Computed values

At the r2SCAN+U level, tetragonal SrV4O9 (P4/n) shows a computed minimum direct band gap of 2.34 eV.
At the HSE level, gamma-BaAlF5 shows a computed minimum direct band gap of 9.94 eV.
At the r2SCANh level, anti-Ruddlesden–Popper Ca4As2O shows a computed minimum direct band gap of 2.33 eV, a density of 3.42 g/cm3 and an E_hull (compound itself excluded from the hull) of -53 meV atom⁻¹.
According to HSE, monoclinic Sr2ScF7 (P21/c) has a computed minimum direct band gap of 9.04 eV and a computed band gap in the presence of spin-orbit coupling of 9.00 eV.